Computed values

When a freestanding (100)-oriented tetragonal ZrO2 (P42/nmc) thin film with a thickness of 16 cation layers (indices based on a 3.6 × 3.6 × 5.2 Å unit cell, bare surfaces) is calculated with r2SCAN on r2SCAN+rVV10 geometries (remark: not checked against measurements), the surface energy γ (mean of both faces) is 1.39 J m⁻², the relative energy with the bulk monoclinic (P21/c) phase set to zero is 282.9 meV per cation, the ΔE_bulk of the parent phase relative to the m-phase (P21/c) is 79.8 meV per cation and the absolute value of the vacuum-level discontinuity across the film is 0.00 eV.